| compound | symmetry | system | method | QS(Au) [mm/s] | zz component of the Au electric-field-gradient tensor in its principal axis system [×10²¹ V/m²] | asymmetry parameter η of the Au EFG tensor |
|---|---|---|---|---|---|---|
| orthorhombic CuAu₂Zn₃ intermetallic | Cmmm, no. 65 | 197Au Mössbauer spectrum | DFT (r2SCAN) | 0.82 | 7.74 | 0.04 |